First-principles data

At the HSE06 hybrid DFT level, the La_Hf–Va_O pair in o-hafnium oxide in Pca2₁, #29 (lowest-energy configuration for each charge state) (remark: not checked against measurements) shows a defect relaxation volume for q = 0 of 8.8 Å3. According to HSE06 hybrid DFT, the Hf_Si–Mg_Si pair in alpha-quartz silica in P3₂21, #154 (charge -1, spin 1/2, about C1 symmetry, nucleus: O with 1 Hf at 2.01 Å and 1 Mg at 2.03 Å, with the most spin) (remark: HSE06, which gave the structure, may spread the hole too far) has an integrated p spin density inside the atomic PAW sphere of 0.628 electrons.